Simulation summary

CH* → C* + H* on Al/Rh-terminated RhAl(110) by harmonic transition-state theory on optB88-vdW//rev-vdW-DF2 (remark: the same calculation in rev-vdW-DF2 missed its lab check on barriers) → log10 of the rate constant of the forward reaction in s⁻¹ at 200 °C -1.5, log10 of the rate constant of the forward reaction in s⁻¹ at 300 °C 1.1, log10 of the rate constant of the forward reaction in s⁻¹ at 400 °C 2.9, log10(k_rev/s⁻¹) at 300 °C, per site at unit coverages 5.7